- 4H-carborundum, Al substituting for C, 4H phase, 1×10²⁰ defects/cm³ on C h sites, +1 charge state, spin moment 2 μ_B each, excluding scattering by free carriers: HSE06 (partly with r²SCAN force constants) + T-matrix and Boltzmann transport (remark: the same calculation in r2SCAN missed its lab check on dopants that give free carriers; the defect's scattering is probably a little low; leaves out scattering by the defect's spin or reorientation; from a small supercell, whose images affect the defect strongly) mean phonon-defect scattering rate from the force-constant change alone (2 THz) 0.77 ns⁻¹, mean phonon-defect scattering rate from the force-constant change alone (3 THz) 4.5 ns⁻¹, mean phonon-defect scattering rate from the force-constant change alone (4 THz) 20 ns⁻¹, mean phonon-defect scattering rate from the force-constant change alone (6 THz) 280 ns⁻¹, mean phonon-defect scattering rate from the force-constant change alone (8 THz) 230 ns⁻¹, mean phonon-defect scattering rate from the force-constant change alone (12 THz) 130 ns⁻¹